DFT results

## CuSbTe2 (space group Pnma, No. 62)
PET-OMAD-S (machine-learned potential) results
bulk modulus: 38 GPa

## CoMnRhTi3 (space group I4/mmm, No. 139)
DFT-PBEsol results
bulk modulus: 201 GPa

## AsBaFe2P (space group I4mm, No. 107)
DFT-PBEsol results
bulk modulus: 93 GPa

## In2P2Sr (space group R-3m, No. 166)
PET-OMat-S+D3(BJ) (machine-learned potential) results
bulk modulus: 55 GPa